First-principles data

r2SCAN+rVV10 predicts that C17H19ClN2O3 (C2) has an effective mass of electrons of 11.00 m₀.
r2SCAN+rVV10 gives C13H13AgN2O2S (P-1, #2) an effective mass of electrons of 4.70 m₀.
r2SCAN+U gives FeLaCaO4 (I4mm, #107) an effective mass of electrons of 11.00 m₀.
r2SCAN+rVV10 gives NpCoCsSe3 (Cmcm, #63) an effective mass of electrons of 2.10 m₀.
r²SCAN gives NpZrN2Te (P21/m) an effective mass of electrons of 6.80 m₀.
r²SCAN predicts that SnCaO3 (P21/c, #14) has an effective mass of electrons of 0.39 m₀.
r2SCAN+rVV10 predicts that ErGdCs2Te4 (P-3m1, #164) has an effective mass of electrons of 0.56 m₀.
r2SCAN+rVV10 gives AsPO4 (P21/m, #11) an effective mass of electrons of 1.80 m₀.
r2SCAN+rVV10 predicts that Sn(NH2)2F2 (C2/m) has an effective mass of electrons of 0.41 m₀.
r²SCAN gives NbLi3O4 (C2/m, #12) an effective mass of electrons of 1.30 m₀.
r2SCAN+rVV10 predicts that MgAgKS2 (P2/c, #13) has an effective mass of electrons of 0.49 m₀.
r²SCAN predicts that SnCdP14 (Pnma, #62) has an effective mass of electrons of 1.20 m₀.
r²SCAN predicts that Ag2Cd3P10 (R3m) has an effective mass of electrons of 0.27 m₀.
r2SCAN+rVV10 predicts that C17H16INO2 (P21) has an effective mass of electrons of 5.00 m₀.
r²SCAN gives Na2B12H12 (P21/c, #14) an effective mass of electrons of 0.56 m₀.
r²SCAN predicts that Al3KCs2F12 (R-3m, #166) has an effective mass of electrons of 0.50 m₀.